crystal; space group; case; method; result
AuCuZn4; C2/m; -; PET-OMAD-S (machine-learned potential); bulk modulus B 117 GPa
CoNi2Sn4; R-3m; -; DFT-r2SCAN; cell volume per atom 18.2 Å^3/atom
FeCo3Pt; P2_1/m, no. 11; under an applied pressure of 8 GPa; DFT-r2SCAN; "unit-cell edge length a 5.683 Å; lattice parameter b 3.594 Å; lattice constant c 5.715 Å; D_calc 12.17 g/cm³; avg. NN distance rNN 2.440 Å; minimum first-shell coordination distance d_min of Co 2.412 Å"
PdAgSn6; R-3, no. 148; -; DFT-HSE06; cell volume per atom 25.0 Å^3/atom